Calculated properties

compound & symmetry & case & method & remark & result \\
\hline
single gas-phase pair of neutral Sr and Tc atoms & - & lowest-energy state found, with respect to the isolated atoms & scalar-relativistic ωB97M-V & not checked against measurements & interaction energy (2.2 Å apart) 0.284 eV; interaction energy (2.4 Å apart) -0.125 eV \\
polar orthorhombic (Pca21) Hf₀.₅Zr₀.₅O₂ with Y on 3.12% of the cation sites and Ta on 3.12% of the cation sites & - & zero stress, one Hf₁₅Zr₁₅YTaO₆₄ special quasirandom structure (SQS) & GGA-PBEsol & not checked against measurements & lattice constant a 5.246 Å; lattice constant b 5.039 Å; lattice constant c 5.062 Å \\
CH₃CH₂C(O)CHCHCHCH* dissociation to CH₃CH₂C(O)CHCHCCH* + H* at the (110) surface of molybdenum & - & - & harmonic transition-state theory on optB88-vdW//rev-vdW-DF2 & the same calculation in rev-vdW-DF2 missed its lab check on barriers & log10 of the forward rate constant in s⁻¹ (200 °C) 10.0; log10 of the forward rate constant in s⁻¹ (300 °C) 10.6; log10 of the forward rate constant in s⁻¹ (400 °C) 10.9; log10 of the backward rate constant in s⁻¹ (300 °C, per site at unit coverages) 4.0 \\
amorphous InGaZnO₄ quenched at 3 K/ps & - & O atom (bonded to 1 In, 1 Ga and 2 Zn; 3.26 Å from the defect) at interstitial H (charge -1; as H on metal; nearest metals Zn at 1.8 Å, In at 1.9 Å, Zn at 2.5 Å, In at 3.4 Å and Zn at 3.5 Å) & r²SCAN & not checked against measurements; a learned potential made the glass; usually not the lowest form at this charge; includes a lasting rearrangement of the glass; without the cell's charged background, about 0.2 eV higher per unit of positive charge; with the core hole its sign may differ & initial-state O 1s binding-energy shift (relative to its element's mean in the defect-free film) 0.59 eV; initial-state O 1s binding-energy shift (relative to the same atom without the defect) 0.20 eV \\
isolated neutral Be–Be diatomic system & - & lowest-energy state found, with respect to the isolated atoms & scalar-relativistic PBE0 & not checked against measurements & interaction energy (2 Å apart) -0.144 eV; interaction energy (2.2 Å apart) -0.339 eV \\
Al(CH3CH(CH2)CH3)3Cl adsorbed on Al/Ni-terminated NiAl(110) & - & - & RPBE//rev-vdW-DF2 & the same calculation in rev-vdW-DF2 missed its lab check & formation energy (against Al(s), CH4(g), HCl(g) and H2(g)) 9.63 eV \\
SF₄(ads) on surface-fluorinated monoclinic-phase HfO₂(1̄11) with 18.3 F per 100 Å² & - & adsorbed as the whole molecule, 0.76 per square nanometre & rev-vdW-DF2//r²SCAN+rVV10 & not checked against measurements; partly dissociated, with a bond stretched by over 18%; the surface is metastable, as it has a lower form; at best metastable, as a reacted form is lower in r2SCAN+rVV10; a bond of the surface opens & adsorption energy (negative if bound) -0.73 eV \\
shorted SrRuO₃(001)/PbTiO₃(001)/SrRuO₃(001) MFM stack (tetragonal P4mm ferroelectric, SrO electrode termination) & - & 17 cation planes thick, ending in TiO2, at -2% biaxial strain, cubic perovskite SrRuO3 strained to fit the film, abrupt single-domain model, at the interface that the polarization points away from & r²SCAN+rVV10 & not checked against measurements & distance from the film's outermost cations to the electrode's first plane 2.21 Å; buckling of the electrode's first plane 0.34 Å; Bader charge of the nearer half of the electrode 2.88 e/nm²; mean Bader charge of the film's outermost O -1.28 e; greatest height of the film's O beyond its outermost cations 0.32 Å \\
(011̄2) GaF₃ with one additional GaF₃ unit & - & reaction Ga(CH3)2* + F* + CH4(g) → Ga(CH3)3* + HF(g) at the added Ga atom (originally bonded to 6 F), 2.01 nm² supercell & RPBE//r²SCAN+rVV10 & not checked against measurements; a state may be metastable & reaction energy of the ligand's uptake 1.93 eV \\
cubic iridium & Fm3̄m & Al_Ir-C_i pair, cell with 108 lattice sites, defect–defect distance 4.33 Å, 1 bridging host atom, C 6-fold coordinated to Ir & r²SCAN & not checked against measurements; the interaction reaches far, so further shells and periodic images may matter & binding energy (positive if they attract) 0.084 eV \\
cubic platinum & Fm3̄m & A-step kink (close-packed edge, square microfacet) on (111) terraces, 6-fold coordinated Pt atom (neighbors within 3.32 Å) on unreconstructed vicinal (15 13 23) with 9.1 Å wide terraces and 12.5 Å between kinks & GGA-PBEsol & - & outward displacement from the bulk site (normal to the vicinal surface) -0.23 Å; mean change in its bond lengths from the bulk -3.8 %; centre of its occupied d states (relative to the Fermi level) -2.55 eV \\
Mo at the Σ9 (221)[1-10] symmetric tilt grain boundary in fcc Cu & - & substituting for Cu, 1.3 solute atoms per nm² & LDA + Landauer transport & the same calculation in r2SCAN missed its lab check on pure metals' clean boundaries; what a magnetic solute adds depends strongly on the functional; the functionals differ on the solute's moment; may not be converged; its magnetic state is unsure & specific resistance added to the clean boundary's 0.313 fΩ m²; specific resistance 0.556 fΩ m²; mean electron reflection probability 38.8 %; Landauer conductance per area 0.6977 ×10¹⁵ S/m² \\
gaseous HfCpH & - & name: (cyclopentadienyl)hydridohafnium & ωB97X-D3(BJ) & a ground state's spin is unsure; a structure keeps a stray imaginary mode & Hirshfeld charge on the Hf atom 0.38 e; Hirshfeld charge on the cyclopentadienyl ligand -0.15 e; Hirshfeld charge on the lone H on the central Hf -0.23 e \\
polar orthorhombic (Pca21) Hf₀.₅Zr₀.₅O₂ & - & (001) layer under equibiaxial strain of 0%, one Hf₁₆Zr₁₆O₆₄ special quasi-random cell, domain-wall-free polarization reversal through the tetragonal phase & r²SCAN+rVV10 & not checked against measurements & switching barrier 64.5 meV per formula unit; spontaneous polarization (half the charge switched along c) 53.8 μC/cm² \\
TiI4 adsorbed on bare anatase TiO2(101) & - & coverage 0.86 per nm², intact & r²SCAN+rVV10 & - & deformation energy of the surface 1.17 eV; deformation energy of the adsorbate 1.35 eV; interaction energy of the deformed adsorbate and surface -4.31 eV; nonlocal dispersion term of the adsorption energy -0.71 eV; zero-point energy change on adsorption 0.02 eV; highest harmonic wavenumber of the adsorbate 337 cm-1 \\
KCu4Se3 & P4/mmm & r2SCAN structure & HSE06 + Boltzmann transport with a constant mean free path & the same calculation in r2SCAN missed its lab check; so anisotropic that a polycrystal's value can lie far from the mean & apparent carrier density from the size of the mean Hall coefficient at 295 K 0.622 ×10²² cm⁻³; Hall mobility at 295 K per nm of mean free path 3.06 cm²/(V s) \\